When gaseous CF2=C=CF2 (name: tetrafluoroallene) is calculated with r2SCAN-D4//ωB97X-D3(BJ) (remark: not checked against measurements), the anion VDE is 1.81 eV.
We ran RPBE//rev-vdW-DF2 on the CH3C(CH2)C(CH2)CH2_ads → CH2C(CH2)C(CH2)CH2_ads + H_ads step on the Ru/Si-terminated surface of CsCl-type RuSi(110) (remark: not checked against measurements) and found that its Δ_rE for separately adsorbed species is 0.64 eV.
When the TS for the gas-phase reaction of CH3CH2OH with Si(NH2)4 to give NH3 and Si(NH2)3(OCH2CH3) (singlet path; second reactant: a molecular model of an amino group; surface modeled: silicon nitride) is calculated with ωB97X-D3(BJ), the bond-forming Si···O distance is 2.13 Å and the MBO(Si···O) for the bond being formed is 0.48.
When a Cl atom (in Cl3Hf; bonded to Hf; Cl-Hf 2.29 Å; one of 2 alike) of the adsorbed product of the step Si-H* + HfCl4 → Si-HfCl3* + HCl on fully H-covered 4H-SiC(0001) (one adatom on each surface Si site) (coverage 1.02 per nm²) is calculated with r2SCAN on r2SCAN+rVV10 geometries (remark: the product may have lower forms), the initial-state Bader charge of Cl (no core hole) is -0.56 e, the atoms-in-molecules (AIM) charge on Cl with the core vacancy present and its charge counted is 0.11 e and the increase in the adsorbate's Bader electron population with the core hole (an overestimate of the charge transfer) is 0.25.
We ran optB88-vdW//rev-vdW-DF2 on C2H5/Rh(111) (remark: the same calculation in rev-vdW-DF2 missed its lab check) and found that its ΔE_f [CH4(g)/H2(g) reference] is 0.91 eV.
We ran HSE06-D3//r2SCAN+rVV10 on HF adsorption on GaN(0001) covered by OH on 0.75 and H2O on 0.25 of the top Ga atoms (coverage 0.95 per nm², intact) (remark: not checked against measurements; the slab has an unscreened polarization field; the surface is metastable, as it has a lower form) and found that its binding energy to the surface (negative if bound) is -0.90 eV.
We ran ωB97M-V//ωB97X-D3(BJ) on electron-impact dissociative attachment of BBr2I gas forming BBrI and Br⁻ (remark: not checked against measurements) and found that its thermodynamic energy threshold E_thr at 0 K is 0.98 eV.
We ran transition-state theory on HSE06-D3(BJ)//r2SCAN+rVV10 on tetrakis(tert-butoxo)hafnium adsorbed on OH-terminated amorphous Ta2O5 (4.7 OH nm⁻²) (1.27 nm² cell, gas at 10 Pa) (remark: not checked against measurements; crowded by its periodic images; one patch of a glass that a learned potential made; the slab has a lower form) and found that its log10 θ_mol,eq (fractional, non-reactive) at 250 °C is 0.0.
When the band of the Ge-Cl stretch of Cl bonded to Ge (one mode per cell) at the reacting site before the step Cl* + H* → HCl(g) (at the two atoms of one dimer (Ge-Cl and Ge-H)) on (001)-oriented silicon (2×1 surface, bare apart from the active site) (2.4 nm² cell) is calculated with rev-vdW-DF2, the harmonic wavenumber is 362 cm^-1.
We ran r2SCAN on an O atom (bonded to 2 Ga and 2 Zn; 2.86 Å from the defect) at an O vacancy holding one H (charge +1; as H on metal; the missing O was bonded to 1 Ga and 2 Zn; nearest metals Ga at 1.9 Å, Zn at 2.0 Å, Zn at 2.8 Å, Zn at 3.0 Å and Zn at 3.3 Å) in In-Ga-Zn oxide (amorphous, 2:1:1 metal atomic ratio) (remark: such values missed their lab check; a learned potential made the glass; the sign means little, as η is near 1) and found that its ¹⁷O C_Q is 2.27 MHz and its η (EFG) is 0.95.
When SiMe3Cl adsorbed on α-quartz SiO2(0001) with 9.7 geminal silanols per nm² (coverage 0.70 per nm², intact) is calculated with r2SCAN+rVV10, the shortest nonbonded Cl···Si distance between adsorbate Cl and surface Si is 3.69 Å and the maximum change in Si–Cl bond length upon adsorption is 0.014 Å.
When gaseous SnH3Et (name: ethyltrihydridotin) is calculated with r2SCAN-D4//ωB97X-D3(BJ) (remark: not checked against measurements), the vertical ionisation energy (VIE) is 9.69 eV and the AIE (cation is a loosely bound fragment complex) is 8.41 eV.
When C diffusion into the Ni/Si-terminated NiSi(111) surface (axes b < a < c, 1.3 C atoms/nm², from its most stable site on the surface to that up to 2.15 Å deep) is calculated with BEEF-vdW + harmonic transition-state theory on rescaled rev-vdW-DF2 geometries and vibrations (remark: not checked against measurements; the saddle leads to a state with a displaced host atom), the log10 k (k in s⁻¹) at 200 °C is -5.5, the log10 k (k in s⁻¹) at 300 °C is -2.2 and the log10 k (k in s⁻¹) at 400 °C is 0.1.
When an O vacancy (charge +1; the missing O was bonded to 2 In and 1 Ga; nearest metals Ga at 1.8 Å, In at 2.2 Å, In at 2.2 Å, Ga at 3.3 Å and Ga at 3.5 Å) in In-Ga-Zn oxide (amorphous, 1:1:2 metal atomic ratio) is calculated with LAK on r2SCAN geometries (remark: not checked against measurements; a learned potential made the glass; it may ionize in a larger cell; this form is never the stable one in HSE06), the standard deviation of the full EPR spectrum due to In, Ga and H hyperfine splittings is 92.4 mT, the square root of the second central moment of the full EPR spectrum due to In, Ga and H hyperfine interactions without the nucleus contributing most is 48.1 mT and the spin PR (fraction of the ~160-atom supercell) is 0.087.
When [Mg(C3H2O4)(H2O)4](aq) (octahedral, singlet, ligand bound by 2 carboxyl O; ligand, in any protonation state: malonate) is calculated with B3LYP-D4/C-PCM with no outer waters, the length of the O–H bond to the most positive H atom is 0.970 Å, the zero-point vibrational energy is 396.8 kJ mol⁻¹ and the CN_Mg is 6.
We ran LDA on polar orthorhombic (Pca21) ZrO2 with Al on 6.25% of the cation sites and W on 3.12% of the cation sites (stress-free, one quasi-random Zr29Al2WO64 cell) (remark: not checked against measurements) and found that its average ion-clamped dielectric constant ε_∞ is 5.48.